Calculated properties

C on N's site next to Hf on Al's site in wurtzite AlN [P63mc] (charge +1, spin 1/2, about C3v symmetry, nucleus: Al with 4 N at 1.88 to 1.95 Å, 7.05 Å from the atom with the most spin) was studied in DFT-HSE06 (remark: the isotropic part lacks core polarization), where its ²⁷Al isotropic hyperfine coupling constant equals 0.36 MHz and its ²⁷Al dipolar hyperfine coupling b (A∥ = a_iso + 2b) equals 0.30 MHz. Within DFT-HSE06, Ru_i in alpha-aluminum oxide [R-3c, rhombohedral] (charge +3, spin 1/2, about C1 symmetry, nucleus: Al with 6 O at 1.85 to 1.99 Å, 3.37 Å from the atom with the most spin, the lower in isotropic coupling's size of 2 such) (remark: the isotropic part lacks core polarization) is found to have a ²⁷Al isotropic hyperfine coupling constant of 7.92 MHz and a ²⁷Al dipolar hyperfine coupling b (A∥ = a_iso + 2b) of 1.23 MHz.